Simulation summary

We ran HSE06 on r2SCAN+rVV10 geometries on Al0.75Sc0.25N (wurtzite), Zr content 6.25% of cation sites, compensating cation vacancies 2.08% of cation sites ((0001) film at -3% biaxial strain, one quasi-random Al32Sc12Zr3N48 cell, uniform polarization reversal through the layered hexagonal structure) (remark: not checked against measurements) and found that its energy barrier for polarization reversal is 384.1 meV per formula unit.
We ran DFT (LDA) on polar orthorhombic (Pca21) HfO2 with Er on 6.25% of the cation sites and compensating vacancies on 1.56% of the O sites ((111) film at -2% biaxial strain, one quasi-random Hf30Er2O63 cell, uniform polarization reversal with oxygen crossing the cation planes, through Pbcm) (remark: not checked against measurements) and found that its energy barrier for polarization reversal is 149.6 meV per formula unit, its energy of the switched state referenced to the as-built state, dopants staying on the same sites is 8.4 meV per formula unit and its spontaneous polarization Ps (half the switched charge along c) is 66.0 μC cm⁻².